Calculated properties

With PBEsol on rescaled r2SCAN geometries, we obtain for one additional He atom incorporated in an amorphous WSi2 matrix (in one cell, at the most stable site, with nearby atoms Si 2.55, Si 2.64, Si 2.68, Si 2.69, Si 2.71, Si 2.73, Si 2.75, W 2.96, W 3.39, W 3.41, W 3.44, W 3.45, W 3.55, W 3.61, W 3.76 Å away, without zero-point energy) (remark: not checked against measurements; a most stable site has a host atom moved to another place, and a lower one may have been missed; a learned potential made the glass) a ΔE_sol,min per atom (He gas reference) of 1.08 eV. With r2SCAN-D4//ωB97X-D3(BJ), we obtain for the gas-phase protolysis RhCp(CO)2 + HBr → RhBr(CO)2 + CpH (remark: the same calculation in ωB97M-V missed its lab check on activation energies; the saddle lies below the separated products; a lower saddle may exist) a 298 K activation enthalpy for the singlet channel measured from the separated-reactant asymptote of 74.5 kJ mol⁻¹. Calculations on an O atom (bonded to 2 In and 1 Ga; 3.40 Å from the defect) at interstitial H (charge +1; as a hydroxyl; nearest metals In at 2.5 Å, In at 2.6 Å, In at 2.8 Å, Ga at 2.8 Å and In at 3.1 Å) in amorphous In-Ga oxide (In:Ga = 2:1) with r²SCAN (remark: not checked against measurements; a learned potential made the glass; without the cell's charged background, about 0.2 eV higher per unit of positive charge; with the core hole its sign may differ) yield an initial-state contribution to the O 1s binding energy shift from the average over O atoms in the defect-free film of 0.10 eV and an initial-state O 1s core-level binding energy shift relative to the same atom in the defect-free structure of 0.18 eV. Calculations on a Zn atom (bonded to 4 O at 1.87 to 2.11 Å) in indium zinc oxide (amorphous, 1 In per 1 Zn) (no defects, quench #5) with r2SCAN with semicore states (remark: such values missed their lab check; a learned potential made the glass) yield a C_Q(⁶⁷Zn) of 31.2 MHz. With LAK on r2SCAN geometries, we obtain for a Ga atom (bonded to 4 O; 3.80 Å from the defect) at an O vacancy (charge 0; the missing O was bonded to 3 Ga; nearest metals Ga at 1.3 Å, Ga at 1.4 Å, Ga at 3.0 Å, Ga at 3.2 Å and Ga at 3.5 Å) in gallium zinc oxide (amorphous, 5 Ga per 1 Zn) (remark: such values missed their lab check; a learned potential made the glass; includes a lasting rearrangement of the glass) a ⁷¹Ga QCC (C_Q) of 12.3 MHz. With HSE, we obtain for near-interfacial O_i defect in an a-HfO2/a-InGaZn4O7 stack (0.5 Å from interface 1 in a-InGaZn4O7, bonded to 2 O for q = +2 and to 2 Hf + 1 Zn for q = -2) (remark: one site in one model; its depth differs with its charge) a net spin polarization N↑ − N↓ in charge state +2 of 0.00 μ_B, a shortest bond distance from the O atom, to a neighboring O, charge state +2 of 1.397 angstrom and an IAO charge of the O atom, charge state +2 of -0.01 e. Calculations on the gas-phase protolysis MgCp2 + HCl → MgCpCl + CpH with PW6B95-D3(BJ)//ωB97X-D3(BJ) yield an enthalpy of reaction at 298 K of -40.7 kJ mol⁻¹. With r2SCAN on HSE06 geometries, we obtain for the Ge(Al)–Ge(Al) center in alpha-alumina (charge +1, spin 1/2, about C3 symmetry, nucleus: O with 4 Al at 1.85 to 1.97 Å, 4.19 Å from the atom with the most spin, mean of 3 alike) (remark: this charge is never the stable one) an oxygen-17 quadrupole coupling constant (QCC) of 2.12 MHz and a Voronoi atomic spin population ρ of 0.004 electrons. With GGA-PBEsol, we obtain for the band of the symmetric C-H stretch of CH3 bonded to C (6 modes per cell) at the reacting site after the step Si-H* + Hf(NEt2)4 → Si-Hf(NEt2)3* + HNEt2 on Si(100)-(2×1), with one H on each dimer atom (1.2 nm² cell) (remark: the product may have lower forms) an ω_harm (intensity-weighted mean) of 2946 cm^-1. Calculations on B at the Σ17 (530)[001] symmetric tilt grain boundary in bcc W (interstitial, 1.14 solute atoms per nm²) with r2SCAN + Landauer transport (remark: this method missed its lab check on pure metals' clean boundaries; may not be converged) yield a ΔRA relative to the clean boundary of -0.15 fΩ m², a specific resistance (resistance × area) of 1.40 fΩ m², a mean electron reflection probability of 53.9 % and a Landauer conductance per unit area of 0.3864 ×10¹⁵ S/m². Calculations on Sn on La's site in hexagonal La2O3 (P-3m1) (charge 0, spin 1/2, about C3v symmetry) with DD-PBE0 on HSE06 geometries (remark: this charge is never the stable one) yield a summed spin population Σρ(La) of 0.05 electrons, a summed spin population Σρ(O) of 0.52 electrons and a summed spin population Σρ(Sn) of 0.44 electrons. Calculations on the aqueous equilibrium [CrO2(OH)2] + C4H6O6 ⇌ [CrO2(C4H5O6)(OH)] + H2O (ligand, in any protonation state: L-tartrate) with ωB97M-V/SMD//B3LYP-D4 with 12 explicit outer waters plus a DLPNO-CCSD(T) correction found without them (remark: not checked against measurements, and ωB97M-V/SMD's mean absolute error on binding constants is 2.5 log units; a large T1 diagnostic; a species often fell apart among outer waters) yield a log10 equilibrium constant (25 °C) of 2.9. With RPBE, we obtain for an isolated Au adatom at a close-packed step edge of V(110) (remark: the same calculation in r2SCAN+rVV10 missed its lab check on barriers) an energy barrier for hops parallel to the step, at its lower edge of 0.261 eV. Calculations on an O atom (bonded to 2 In and 2 Ga; 2.59 Å from the defect) at an O vacancy (charge 0; the missing O was bonded to 1 In and 2 Ga; nearest metals In at 1.7 Å, Ga at 1.8 Å, Ga at 2.6 Å, Ga at 3.1 Å and In at 3.8 Å) in amorphous multicomponent oxide with In, Ga and Zn cations in a mole ratio of 3:2:1 with r²SCAN (remark: not checked against measurements; a learned potential made the glass; with the core hole its sign may differ) yield an initial-state contribution to the O 1s binding energy shift from the average over O atoms in the defect-free film of 0.71 eV and an initial-state O 1s core-level binding energy shift relative to the same atom in the defect-free structure of 0.46 eV. Calculations on the S(Ge)–In(Ge) center in diamond-cubic germanium (Fd-3m) (at the measured lattice, charge 0, spin 1/2, about C3v symmetry, nucleus: Ge with 4 Ge at 2.45 Å, 6.1 Å from the atom with the most spin, mean of 6 alike) with r2SCAN on HSE06 geometries (remark: the cell is far too small for this state; sensitive to the k-mesh; the isotropic part lacks core polarization) yield an isotropic component of the germanium-73 hyperfine tensor of -17.7 MHz and a ⁷³Ge anisotropic hf coupling A_aniso (A∥ = A_iso + 2A_aniso) of -0.47 MHz. With DD-RSH-CAM, we obtain for interstitial Au in tetragonal PbTiO3 (P4mm) (remark: a lower state may be missing; spin-orbit coupling matters here, and is left out; less sure for a partly filled d or f shell; this method missed its lab check) an E(+3/+1) - E_VBM of 1.56 eV and an E_CBM - E(+3/+1) of 2.30 eV.